Simulation summary

* monoclinic gallium oxide, antimony substituting for gallium, 6-fold O-coordinated Ga site, mean distance 2.00 Å, total magnetic moment 1 μB for q = +1 and 0 μB for q = 0: DD-r²SCAN (remark: one charge is never the lowest (negative U); the host also self-traps holes; such values missed their lab check) vertical emission energy if radiative (hole capture at charge 0) 2.75 eV, vertical photoionization energy (hole release from charge +1) 5.29 eV
* monoclinic hafnium oxide (space group P2₁/c), pair made of titanium substituting for hafnium and fluorine substituting for oxygen, O site with Hf coordination number 3 and average bond distance 2.08 Å, supercell moment 0 μB for charge +1, 1 μB for charge 0, metastable atomic arrangement for charge 0: DD-r²SCAN (remark: such values missed their lab check) vertical emission energy if radiative (electron capture at charge +1) 1.76 eV, vertical photoionization energy (electron release from charge 0) 4.04 eV
* β-silicon nitride, pair made of a hydrogen interstitial defect and a silicon-on-nitrogen antisite, N site with Si coordination number 3 and average bond distance 1.73 Å, supercell moment 0 μB for charge +2, 1 μB for charge +1, metastable atomic arrangement for charge +1: DD-r²SCAN (remark: one charge is never the lowest (negative U); the pair isn't bound at some charges; such values missed their lab check) vertical emission energy if radiative (electron capture at charge +2) 2.37 eV, vertical photoionization energy (electron release from charge +1) 5.07 eV, vertical emission energy if radiative (hole capture at charge +1) 1.89 eV, vertical photoionization energy (hole release from charge +2) 4.58 eV
* zinc-blende gallium arsenide (space group F4̄3m), tungsten interstitial defect, total spin moment of 1 μB in the +1 charge state and 0 μB in the 0 charge state: HISS (remark: such values missed their lab check) vertical emission energy if radiative (electron capture at charge +1) 0.37 eV, vertical photoionization energy (electron release from charge 0) 0.74 eV, vertical emission energy if radiative (hole capture at charge 0) 0.98 eV, vertical photoionization energy (hole release from charge +1) 1.35 eV
* diamond cubic Si (space group Fd-3m), C on Si's site next to C on Si's site, net spin 0 μB at charge 0 and 1 μB at charge -1: r²SCAN (remark: the spin is unsure; may be a broken-symmetry spin state; the pair isn't bound at some charges; such energies were too low in their lab check) vertical emission energy if radiative (electron capture at charge 0) 0.39 eV, vertical photoionization energy (electron release from charge -1) 0.50 eV, vertical emission energy if radiative (hole capture at charge -1) 0.28 eV, vertical photoionization energy (hole release from charge 0) 0.38 eV
* argutite (germanium dioxide), rhodium substituting for germanium, total spin moment of 1 μB in the 0 charge state and 0 μB in the -1 charge state: DD-r²SCAN (remark: such values missed their lab check) vertical emission energy if radiative (electron capture at charge 0) 1.81 eV, vertical photoionization energy (electron release from charge -1) 3.35 eV, vertical emission energy if radiative (hole capture at charge -1) 1.65 eV, vertical photoionization energy (hole release from charge 0) 3.19 eV
* corundum (alumina), carbon substituting for aluminum, total magnetic moment 0 μB for q = -1 and 1 μB for q = -2, metastable configuration at q = -1: r²SCAN (remark: it has rearranged away from the named sites; one charge is never the lowest (negative U); such energies were too low in their lab check) vertical emission energy if radiative (electron capture at charge -1) 0.26 eV, vertical photoionization energy (electron release from charge -2) 4.71 eV, vertical emission energy if radiative (hole capture at charge -2) 2.44 eV, vertical photoionization energy (hole release from charge -1) 6.89 eV
* monoclinic zirconia (space group P2₁/c), cadmium substituting for zirconium, total spin moment of 1 μB in the -1 charge state and 0 μB in the -2 charge state: r²SCAN (remark: one charge is never the lowest (negative U); such energies were too low in their lab check) vertical emission energy if radiative (electron capture at charge -1) 2.79 eV
* bixbyite indium oxide, selenium substituting for oxygen, total spin moment of 1 μB in the +1 charge state and 0 μB in the 0 charge state: r²SCAN (remark: one charge is never the lowest (negative U); the host also self-traps holes; such energies were too low in their lab check) vertical emission energy if radiative (hole capture at charge 0) 0.09 eV
* alpha-quartz silica, pair made of tin substituting for silicon and sulfur substituting for oxygen, total spin moment of 1 μB in the +1 charge state and 0 μB in the 0 charge state: DD-r²SCAN (remark: such values missed their lab check) vertical emission energy if radiative (electron capture at charge +1) 6.29 eV, vertical photoionization energy (electron release from charge 0) 8.78 eV, vertical emission energy if radiative (hole capture at charge 0) 1.80 eV, vertical photoionization energy (hole release from charge +1) 4.29 eV
* 4H-SiC (space group P63mc), Ge on Si's site next to a vacancy of Si, on the hexagonal site of Si and the hexagonal site of Si, net spin 2 μB at charge 0 and 3 μB at charge -1, in a metastable form at charge 0: r²SCAN (remark: the same atoms are lower as another defect; may be a broken-symmetry spin state; the pair isn't bound at some charges; such energies were too low in their lab check) vertical emission energy if radiative (electron capture at charge 0) 1.52 eV, vertical photoionization energy (electron release from charge -1) 1.95 eV, vertical emission energy if radiative (hole capture at charge -1) 0.66 eV, vertical photoionization energy (hole release from charge 0) 1.09 eV
* wurtzite aluminum nitride (space group P6₃mc), cobalt substituting for aluminum, total spin moment of 5 μB in the +1 charge state and 4 μB in the 0 charge state: r²SCAN (remark: such energies were too low in their lab check) vertical emission energy if radiative (electron capture at charge +1) 3.84 eV, vertical photoionization energy (electron release from charge 0) 4.84 eV, vertical emission energy if radiative (hole capture at charge 0) 0.07 eV, vertical photoionization energy (hole release from charge +1) 1.06 eV
* HZO (space group Pc), interstitial oxygen, total spin moment of 0 μB in the 0 charge state and 1 μB in the -1 charge state: HISS (remark: a lower electronic state was found; one charge is never the lowest (negative U); the host also self-traps holes; such values missed their lab check) vertical emission energy if radiative (hole capture at charge -1) 0.14 eV
* sinoite (disilicon dinitride oxide), carbon substituting for nitrogen, total spin moment of 0 μB in the +1 charge state and 1 μB in the 0 charge state: HISS (remark: such values missed their lab check) vertical emission energy if radiative (electron capture at charge +1) 6.08 eV, vertical photoionization energy (hole release from charge +1) 1.35 eV
* magnesium oxide (space group Fm3̄m), carbon substituting for oxygen, total magnetic moment 1 μB for q = +3 and 2 μB for q = +2, metastable configuration at q = +3: DD-r²SCAN (remark: it has rearranged away from the named sites; one charge is never the lowest (negative U); such values missed their lab check) vertical emission energy if radiative (electron capture at charge +3) 3.80 eV, vertical photoionization energy (electron release from charge +2) 8.43 eV, vertical emission energy if radiative (hole capture at charge +2) 0.20 eV, vertical photoionization energy (hole release from charge +3) 4.82 eV
* boron nitride (space group F4̄3m), interstitial boron, total magnetic moment 0 μB for q = +1 and 1 μB for q = 0, metastable configuration at q = 0: DD-r²SCAN (remark: such values missed their lab check) vertical emission energy if radiative (electron capture at charge +1) 1.21 eV, vertical photoionization energy (electron release from charge 0) 2.71 eV, vertical emission energy if radiative (hole capture at charge 0) 3.97 eV, vertical photoionization energy (hole release from charge +1) 5.47 eV